Calculated properties

At the r²SCAN level, Li₂CeNdO₂Te₂ (space group P4mm, No. 99) shows a magnitude of the Ce spin magnetic moment with spin-orbit coupling, excluding Nd 4f moments of 0.91 μ_B.